Simulation summary

HSE06 run on monoclinic AsCsH(010) slab in C2/m, #12, 14.1 Å slab finished: calculated smallest valence-to-conduction band gap at the same k-point = 0.759 eV
rVV10 run on monoclinic NbPtS₈Sn₂ in P2/m, #10 finished: B0 = 39 GPa
HSE06 run on trigonal Au₇Cu₂ in P-31m, #162, Zn_{Au} (next to 6 Au and 6 Cu), on 1 of 21 sublattice sites finished: density of states N(E) averaged over approximately EF ± 0.4 eV = 0.252 states/eV per atom
M06-2X run on monoclinic Be₃Hg₂Se₃Te₂ in Cm, #8 finished: E_onset (α = 10 μm⁻¹) = 4.398 eV, reflectivity at 589 nm = 17.76 %, refractive index n (λ = 589 nm) = 2.457, optical extinction coefficient at a wavelength of 589 nm = 0.000, refractive index n (λ = 193 nm) = 2.719, optical extinction coefficient at a wavelength of 193 nm = 1.125
r2SCAN+D3(BJ)+SOC run on tetragonal C₄Ta₃Zr in I4/mmm, #139, neutral Zr_{Ta} (site 2 of 2), supercell of 40 atoms finished: density of states N(E) averaged over approximately EF ± 0.4 eV = 0.276 states/eV per atom
HSE06 run on MgHgSe2 in P1, neutral Hg vacancy (site 1 of 2), 32-atom cell, from the pure elements finished: defect formation energy = 1.7 eV
r²SCAN run on BeCd2ZnS4 in R3m, (11-20) surface, 9.6 Å film finished: IP = 6.2 eV
HSE06 run on orthorhombic CdHgS₂(010) slab in Pmc2₁, #26, 14.3 Å slab finished: mean distance to the closest neighbouring atom = 2.504 Å, height difference between the highest and lowest nuclei in the film = 12.40 Å, minimum distance between any two atoms = 2.403 Å
GGA-PBEsol run on SrCu7O12 in Im-3, Ni substituting for Cu (4-fold site), 1 in 14 finished: substitution energy E_sub = -0.5 eV
r²SCAN run on cubic HgTl(110) slab in Pm-3m, #221, 13.3 Å slab finished: calculated band-gap energy = 0.0 eV
TM run on Ti4Ru in R-3m finished: density of states N(E) averaged over approximately EF ± 0.2 eV = 0.959 states/eV per atom
r²SCAN run on monoclinic Al₄As₃InSb₂ in Cm, #8, neutral V_{Sb} (site 2 of 2), supercell of 30 atoms finished: mean outward NN displacement Δr around the defect = -0.364 Å, largest displacement of a host atom = 0.905 Å